{"formula": "aqueous [PtCl3(H2O)]⁻", "case": "square planar, singlet", "xc": "ωB97M-V/SMD//B3LYP-D4 with no outer waters", "minimum Pt–Cl Wiberg bond order": 0.46, "WBI_max(Pt–Cl)": 0.58, "Pt–O(water) Wiberg bond order": 0.27}